{"compound": "CH3CH2C(O)CHCCHC adsorbed on the Ir (211) facet", "method": "rev-vdW-DF2", "smallest bond length between C of the adsorbate and Ir of the surface [Å]": 2.00, "smallest bond length between O of the adsorbate and Ir of the surface [Å]": 2.11, "r_max(C–C), adsorbate-internal bonds [Å]": 1.52, "C–O bond length in the adsorbate [Å]": 1.26}
{"compound": "HCO adsorbed on Si-terminated IrSi(011) (axes b < a < c)", "method": "rev-vdW-DF2", "smallest bond length between C of the adsorbate and Ir of the surface [Å]": 1.95, "smallest bond length between C of the adsorbate and Si of the surface [Å]": 2.37, "smallest bond length between O of the adsorbate and Si of the surface [Å]": 1.81, "C–H bond length in the adsorbate [Å]": 1.10, "C–O bond length in the adsorbate [Å]": 1.30}
{"compound": "cyclo[CCCH2CHCCCHCH] adsorbed on Al/Ir-terminated IrAl(110)", "method": "rev-vdW-DF2", "smallest bond length between C of the adsorbate and Ir of the surface [Å]": 2.10, "smallest bond length between C of the adsorbate and Al of the surface [Å]": 2.22, "r_max(C–C), adsorbate-internal bonds [Å]": 1.54}